r2SCAN-D4//ωB97X-D3(BJ) run on the gas-phase dissociative ionization e⁻ + ZnCl(NMe2) → ZnCl + NMe2⁺ + 2 e⁻ (remark: not checked against measurements; a ground state's spin is unsure; the ion is taken intact, though it has a lower isomer) finished: 0 K thermochemical threshold energy = 11.22 eV
r2SCAN-D4//ωB97X-D3(BJ) run on gas-phase reaction of a free electron with CF3CH=CHCF3 to produce the negative ion CF3CHCHCF2⁻ and one F atom, parent molecule: (E)-1,1,1,4,4,4-hexafluoro-2-butene (remark: not checked against measurements) finished: 0 K thermochemical threshold energy = 3.15 eV
CCSD(T)//ωB97X-D3(BJ) run on gas-phase DEA reaction SnH3Cl + e⁻ → SnH3 + Cl⁻ (remark: not checked against measurements) finished: 0 K thermochemical threshold energy = 0.41 eV
PBE0-D3(BJ)//ωB97X-D3(BJ) run on the gas-phase dissociative ionization e⁻ + SiF3(NMe2) → SiF3⁺ + NMe2 + 2 e⁻ (remark: not checked against measurements) finished: 0 K thermochemical threshold energy = 13.55 eV
CCSD(T)//ωB97X-D3(BJ) run on gas-phase EI fragmentation RuH2(CO)3 + e⁻ → [RuH(CO)3]⁺ + H + 2e⁻ (remark: not checked against measurements) finished: 0 K thermochemical threshold energy = 10.18 eV
PBE0-D3(BJ)//ωB97X-D3(BJ) run on gas-phase dissociative ionization e⁻ + AlCl2(NHMe) → AlCl(NHMe)⁺ + Cl + 2 e⁻ (remark: not checked against measurements) finished: 0 K thermochemical threshold energy = 12.24 eV
CCSD(T)//ωB97X-D3(BJ) run on the gas-phase dissociative ionization e⁻ + BH3(PMe3) → BH2(PMe3)⁺ + H + 2 e⁻ (remark: not checked against measurements) finished: 0 K thermochemical threshold energy = 9.73 eV
CCSD(T)//ωB97X-D3(BJ) run on Cl atom elimination from SiH2ClI upon gas-phase electron capture to leave the SiH2I⁻ anion (remark: not checked against measurements) finished: 0 K thermochemical threshold energy = 2.38 eV
r2SCAN-D4//ωB97X-D3(BJ) run on gas-phase ion-pair formation e⁻ + Fe(C4H6) → Fe⁻ + 1,3-C4H6⁺ + e⁻, ligand: butadiene (remark: not checked against measurements) finished: 0 K thermochemical threshold energy = 9.74 eV
PBE0-D3(BJ)//ωB97X-D3(BJ) run on the gas-phase ion-pair formation e⁻ + AsF → As⁺ + F⁻ + e⁻ (remark: not checked against measurements; an atom's spin-orbit lowering may be too small) finished: 0 K thermochemical threshold energy = 10.76 eV
B2GP-PLYP-D3(BJ)//ωB97X-D3(BJ) run on the gas-phase dissociative electron attachment e⁻ + AlH2(OEt) → AlH2⁻ + OEt (remark: not checked against measurements; a structure keeps a stray imaginary mode) finished: 0 K thermochemical threshold energy = 4.03 eV
r2SCAN-D4//ωB97X-D3(BJ) run on gas-phase dissociative electron attachment e⁻ + SbH2(OMe) → SbH2 + OCH3⁻ (remark: not checked against measurements) finished: 0 K thermochemical threshold energy = 1.11 eV
PBE0-D3(BJ)//ωB97X-D3(BJ) run on gas-phase dissociative electron attachment e⁻ + GeMe2(NMe2) → GeMe(NMe2) + CH3⁻ (remark: not checked against measurements) finished: 0 K thermochemical threshold energy = 1.60 eV
CCSD(T)//ωB97X-D3(BJ) run on ion-pair production in the gas phase (e + RhOF → RhF⁺ + O⁻ + e) (remark: not checked against measurements; some of this molecule's thresholds have a large triples correction) finished: 0 K thermochemical threshold energy = 12.01 eV
PBE0-D3(BJ)//ωB97X-D3(BJ) run on capture of a free electron by vapor-phase W(C2H4)(CO)5 with dissociation to W(C2H4)(CO)4⁻ + CO (remark: not checked against measurements) finished: 0 K thermochemical threshold energy = -0.08 eV
B2GP-PLYP-D3(BJ)//ωB97X-D3(BJ) run on gas-phase dissociative ionization e⁻ + ZnMe(hfac) → ZnMe + hfac⁺ (rearranged) + 2 e⁻, hfac: hexafluoroacetylacetonato (remark: not checked against measurements) finished: 0 K thermochemical threshold energy = 14.60 eV
ωB97M-V//ωB97X-D3(BJ) run on gas-phase dissociative electron attachment e⁻ + SiH2Et2 → SiH2Et + C2H5⁻ (remark: not checked against measurements) finished: 0 K thermochemical threshold energy = 3.93 eV
PBE0-D3(BJ)//ωB97X-D3(BJ) run on gas-phase ion-pair formation e⁻ + Si(OMe)3(OiPr) → Si(OMe)2(OiPr)⁺ + OCH3⁻ + e⁻ (remark: not checked against measurements) finished: 0 K thermochemical threshold energy = 9.64 eV
CCSD(T)//ωB97X-D3(BJ) run on gas-phase dissociative ionization e⁻ + iPrCpH → C8H11⁺ (SMILES C[C](C)C1=CC=CC1) + H + 2 e⁻, parent molecule: 1-isopropylcyclopentadiene finished: 0 K thermochemical threshold energy = 9.72 eV
CCSD(T)//ωB97X-D3(BJ) run on ionizing electron–BF(NH3) collision in the gas phase that yields the BF cation, a neutral NH3 fragment and 2 free electrons (remark: not checked against measurements) finished: 0 K thermochemical threshold energy = 11.14 eV
PBE0-D3(BJ)//ωB97X-D3(BJ) run on the gas-phase dissociative ionization e⁻ + TiCl4(OH2) → TiCl3(OH2) + Cl⁺ + 2 e⁻ (remark: not checked against measurements) finished: 0 K thermochemical threshold energy = 16.18 eV
B2GP-PLYP-D3(BJ)//ωB97X-D3(BJ) run on the gas-phase dissociative electron attachment e⁻ + GeFI3 → GeFI2⁻ + I (remark: not checked against measurements) finished: 0 K thermochemical threshold energy = -1.27 eV
PBE0-D3(BJ)//ωB97X-D3(BJ) run on gas-phase dissociative ionization e⁻ + InMe(OEt) → InMe + OEt⁺ (rearranged) + 2 e⁻ (remark: not checked against measurements) finished: 0 K thermochemical threshold energy = 8.15 eV
ωB97M-V//ωB97X-D3(BJ) run on gas-phase dissociative ionization e⁻ + GeH2(NMe2)2 → GeH2(NMe2) + NMe2⁺ + 2 e⁻ (remark: not checked against measurements; a ground state's spin is unsure; the ion is taken intact, though it has a lower isomer) finished: 0 K thermochemical threshold energy = 11.79 eV